DFT results

triclinic Pb2VO2F5 (P-1), n-type carriers
functional: r²SCAN+SOC
remark: The electrons are so heavy that they may hop rather than move in bands, which the calculation assumes
(PF/τ)_max (300 K): 7.0 ×10¹⁰ W/(m K² s)
(PF/τ)_max (600 K): 7.1 ×10¹⁰ W/(m K² s)
(PF/τ)_max (900 K): 6.3 ×10¹⁰ W/(m K² s)

tetragonal In2TeSe2 (I4_1md)
functional: r²SCAN and r²SCAN+rVV10
remark: signs depend on the cell's orientation
electronic contribution to the electro-optic coefficient r33: -1.95 pm/V
electronic contribution to the electro-optic coefficient r51: 0.44 pm/V
electronic contribution to the electro-optic coefficient r13: 0.41 pm/V